Ag8 Al1 (I4/mmm), +3% (110) biaxial strain; r²SCAN; strain component in the direction normal to (110) -4.720 %
Pd3 Pt2 (I4/mmm), +1.5% (110) biaxial strain; r²SCAN; strain component in the direction normal to (110) -2.259 %
beta-beryllia, +3% (110) biaxial strain; r²SCAN; strain component in the direction normal to (110) -1.490 %
BaAuIn3 (I4mm), -1% biaxial strain in the (110) plane; r²SCAN; strain component in the direction normal to (110) 1.001 %
Al1 In1 P2 (P4̄m2), +1% (110) biaxial strain; r²SCAN; strain component in the direction normal to (110) -1.039 %
Fe2 Mn1 N1 Zn1 (P4/mmm), -1% (110) biaxial strain; r²SCAN; strain component in the direction normal to (110) 0.794 %
Se1 Si2 Te1 Zr2 (P4mm), +1% (110) biaxial strain; r²SCAN; strain component in the direction normal to (110) -0.295 %
Cl8 Hf1 Th1 (I4̄m2), +1% (110) biaxial strain; r²SCAN; strain component in the direction normal to (110) -0.846 %
Mn1 Pt1 (P4/mmm), +2.25% (110) biaxial strain; r²SCAN; strain component in the direction normal to (110) -2.336 %
chalcopyrite CuGaSe2 (I-42d), +2.25% biaxial strain in the (110) plane; r²SCAN; strain component in the direction normal to (110) -1.523 %
Cl5 Cs2 Ge1 I1 (I4mm), +0.75% (110) biaxial strain; r²SCAN; strain component in the direction normal to (110) -0.623 %
Ba2 Ca6 La3 Sr1 (I4mm), +1.5% (110) biaxial strain; r²SCAN; strain component in the direction normal to (110) -1.488 %
Al2 Ga1 N3 (P4/nmm), +2.4% (110) biaxial strain; r²SCAN; strain component in the direction normal to (110) -1.897 %
Mg1 Te2 Zn1 (I4̄2d), +1% (110) biaxial strain; HSE; strain component in the direction normal to (110) -0.797 %
stannite Ag₂CdSnSe₄, +4.5% (110) biaxial strain; r²SCAN; strain component in the direction normal to (110) -4.128 %
As1 F5 O1 Rb2 (I4mm), +1% (110) biaxial strain; r²SCAN; strain component in the direction normal to (110) -0.996 %